First-principles data

With PBEsol, we obtain for RbNaZnO2 [C2/m, monoclinic] a compression modulus of 45 GPa. With PET-OMat-S+D3(BJ) (machine-learned potential), we obtain for Cd2Zn3SSe4 [R3m, rhombohedral] (-1.5% biaxial strain parallel to (11-20)) a frequency of the lowest Γ-point optical mode (negative values denote imaginary frequencies) of 25.29 cm-1. Calculations on KAuSe2 [P4/mbm] with LDA (remark: doubtful: it includes the strain energy of another functional's geometry) yield an E_f of -0.55 eV atom⁻¹. Calculations on In2AsPSe8 [P1, triclinic] with r2SCAN+D3(BJ) (remark: without LO-TO splitting) yield a highest Γ-point phonon frequency of 434 cm-1.